First-principles data

- CrSi2 (chromium disilicide) [Fddd]: TASK theoretical electronic band gap 0.16 eV; vs experiment: CrSi2 (C40, P6222): band gap 0.35 eV (thermal gap, resistivity and Hall effect)
- (001) BaSr2Pd surface [Cmcm], t_film = 20.7 Å: hybrid DFT (HSE06) theoretical electronic band gap 0.00 eV
- Ti2Ru [Cmcm], (010) surface, 6.6 Å film: DFT-PBEsol theoretical electronic band gap 0.00 eV
- (100) Ba3Au4 surface [Immm], t_film = 10.9 Å: HISS theoretical electronic band gap 0.00 eV